A surface Si atom (bonded to 3 Si, and to S of the adsorbate; 0.4 Å below the adsorbate-free surface's top heavy atom; one of 2 alike) beside intact adsorbed SF4 on bare Si(100), with buckled dimers (p(2×2)) (coverage 0.85 per nm²) was studied in r2SCAN+rVV10 (remark: at best metastable, as a reacted form is lower), where its shortest Si-Si bond distance equals 2.35 Å, its longest Si–Si bond length equals 2.38 Å and its length of the Si-S bond to the adsorbed species equals 2.36 Å.